* (100) Hf₆FeNi surface (space group I4/mmm, tetragonal), 6.7-Å-thick slab: PET-OMat-S (machine-learned potential) surface energy 1.6 J/m2